Computed values

HSE06 (relaxed in HSE06) + transition-state theory with r²SCAN prefactors run on an O vacancy holding two H in amorphous InGaZnO4 (cooled at 270 K/ps), mean over sites (remark: a learned potential made the glass; not checked against measurements; in r2SCAN it would probably ionise first at some sites; a larger cell would probably lower r2SCAN's barrier at some sites) finished: log₁₀(k/s⁻¹), 2 M–H → H2 via the lowest barrier, charge state 0, 100 °C = -7.7, log₁₀(k/s⁻¹), 2 M–H → H2 via the lowest barrier, charge state 0, 250 °C = -1.6, log₁₀(k/s⁻¹), 2 M–H → H2 via the lowest barrier, charge state 0, 400 °C = 1.8